First-principles data

r²SCAN predicts that Ag5Cu4 (P31m) has a cell parameter a of 4.835 Å, a unit-cell edge length c of 6.607 Å, a crystal density of 9.849 g/cm³, an average nearest-neighbor distance ⟨dNN⟩ of 2.621 Å and a separation of the closest pair of atoms of 2.565 Å.
SG4 gives a Cd_Al center in Ba2CaPt7Al2 (C2/m) (on 1 of 6 sublattice sites) a density of states within about 0.4 eV of the Fermi energy of 0.414 states/eV per atom.
GGA-PBEsol predicts that the (110) surface of BaPt2Sb2 (C2/m) (14.3 Å film) has a density of states within about 0.2 eV of the Fermi energy of 0.478 states/eV per atom.
r²SCAN predicts that an Al_Ge center (10-fold site) in ZrTi6Ge4 (C2/m) (on 1 of 12 sublattice sites) has a cell parameter a of 9.478 Å, a cell length b of 5.476 Å, a unit-cell edge length c of 7.719 Å, an average of the 10 shortest interatomic distances from the doping site of 2.757 Å and a relative change in volume per atom of 0.493 %.
MS-B86bl gives a (10-10)-oriented ZrRuAl surface (P-62m) (21.0-Å-thick slab) a calculated energy gap of 0.00 eV.
r²SCAN predicts that a (11-20)-oriented LuLaO2 surface (R-3m) (10.1-Å-thick slab) has an average nearest-neighbor distance ⟨dNN⟩ of 2.319 Å, a slab thickness d between the centres of the outermost atoms of 8.704 Å and a separation of the closest pair of atoms of 2.154 Å.
r²SCAN gives a (10-10)-oriented Mg4Rh2Ag3 surface (P-3m1) (7.7-Å-thick slab) a work function Φ of 3.88 eV.
HSE06 predicts that a (0001)-oriented elemental iron surface (R-3m) (7.7-Å-thick slab) has a density of states within about 0.2 eV of the Fermi energy of 0.400 states/eV per atom, a spin polarization P close to the Fermi level of -44.14 % and a largest local magnetic moment (spin contribution) of 3.019 Bohr magnetons.
HSE06 predicts that SrRuOsO6 (P312) (remark: doubtful) has a calculated energy gap of 1.06 eV.
GGA-PBEsol gives a (11-20)-oriented silver gallium ditelluride surface (R3m) (4.4-Å-thick slab) a calculated energy gap of 1.77 eV. In the lab, bulk AgGaTe2 (chalcopyrite, I-42d) shows a band gap of 1.32 eV (300 K).
GGA-PBEsol predicts that a neutral V_In center (site 3 of 3) in In5GaSb6 (P2) (24-atom cell, chemical potentials of the pure elements) has a formation energy of 2.26 eV.
r2SCAN0 predicts that a Ba_Cs center in Cs2AgCuBr6 (I4/mmm) (doped with 12.5% barium) (remark: doubtful: the k-mesh, or the interpolation on it, may be too coarse) has a calculated widest gap in the density of states around EF of 1.932 eV.